- reaction 3 MoO2Cl2(g) + 4 NH3(g) → Mo(s) + 2 MoOCl3(g) + 2 H2(g) + 2 N2(g) + 4 H2O(g): ωB97M(2) with measured sublimation enthalpies (remark: the same calculation in ωB97M-V missed its lab check) reaction enthalpy at 298 K 2.04 eV
- reaction Ru(C6H6)(tmm)(g) + 4 CH3CH(CH3)OH(g) → Ru(s) + 4 CH3C(CH2)OH(g) + 5 C2H4(g), tmm: trimethylenemethane: ωB97M(2) with measured sublimation enthalpies (remark: the same calculation in ωB97M-V missed its lab check) reaction enthalpy at 298 K 4.74 eV
- the reaction 1/2 [Cu(iPr-amd)]2(g) → Cu(s) + CH3CH(CH3)NC(CH3)NC(CH3)CH3(g) + 1/2 H2(g), iPr-amd: N,N'-diisopropylacetamidinate: ωB97M(2) with measured sublimation enthalpies (remark: the same calculation in ωB97M-V missed its lab check) reaction enthalpy at 298 K 0.86 eV
- reaction Ni(CH2CHCH2)2(g) + H2(g) → Ni(s) + 2 CH3CHCH2(g): ωB97M(2) with measured sublimation enthalpies (remark: the same calculation in ωB97M-V missed its lab check) reaction enthalpy at 298 K -0.50 eV
- the reaction Pt(acac)2(g) + Si2H6(g) → Pt(s) + 2 SiH3OC(CH3)(CHC(CH3)(O))(g), acac: acetylacetonate: ωB97M(2) with measured sublimation enthalpies (remark: the same calculation in ωB97M-V missed its lab check) reaction enthalpy at 298 K -2.29 eV
- reaction Ir(C2H4)2Cp(g) + 11/4 O3(g) → Ir(s) + 3/4 CpH(g) + 2 C2H4(g) + 5/4 CO2(g) + 11/4 O2(g) + 1/4 H2O(g): CCSD(T) with measured sublimation enthalpies reaction enthalpy at 298 K -10.05 eV
- reaction of gaseous TiI4 with 4 SiH2Cl2(g) to give solid TiSi2, 2 SiI2(g) and 8 HCl(g): CCSD(T) with measured sublimation enthalpies and rev-vdW-DF2's formation energy of the solid reaction enthalpy at 298 K 8.36 eV